Calculated properties

At the r2SCAN+rVV10 level, SnGeSe4 in C2/m (on the lattice of SnPtSe4) shows a mean NN distance of 2.605 Å and a mean bond length between the Ge site and its 6 nearest neighbours of 2.593 Å.

According to GGA-PBEsol, 2H delafossite copper(I) chromite (-1.5% biaxial strain in the (0001) plane) has a magnetization M of 0.8 μ_B/atom.

According to MACE-MPA-0 (machine-learned potential), orthorhombic Ba₂Ni₃P₃ in Immm has a bulk modulus B0 of 57 GPa.

At the r²SCAN level, monoclinic BaLaNiSbO₆ in Cm (at 4 GPa) shows a maximum atom-resolved spin moment of 1.679 μB.

According to GGA-PBEsol, Y2Co3NiSi4 in C222 has an enthalpy of formation of -0.9 eV per atom.

At the PET-OMAD-S (machine-learned potential) level, trigonal WMo₅ in P-3m1 shows an enthalpy of formation of 0.0 eV per atom.

At the HSE level, LaBiO2Te in P21/m shows a calculated Eg (direct) of 2.579 eV and a 50th-percentile optical transition energy of 4.912 eV.

According to r²SCAN, monoclinic Mg₄HgPbSe₄Te₂ in Cm (-1.5% biaxial strain in the (010) plane) has an effective mass of electrons of 0.26 mₑ.

According to r²SCAN, CuO in P3m1 has a reflectivity R(λ = 589 nm) of 36.70 %, a refractive index n (λ = 589 nm) of 1.084, an optical constant k at λ = 589 nm of 1.583, a refractive index n (λ = 193 nm) of 1.533 and an optical constant k at λ = 193 nm of 0.442. When CuO (C2/c) is measured, the refractive index is 2.63 (at 589 nm, 298 K).

According to HSE, trigonal Al₆NP₄As in P3m1 has a calculated bandgap energy of 1.0 eV.

According to GGA-PBEsol, Cs2YbBrCl3 in Cmcm has an aggregate shear-wave velocity VS of 1.498 km/s and a Debye temperature (elastic) of 152.8 K.

At the MGGAC level, rhombohedral ScCr₂AlO₆ in R3 (+1.6% uniaxial strain along [0001]) shows a magnetization M of 0.6 μ_B/atom.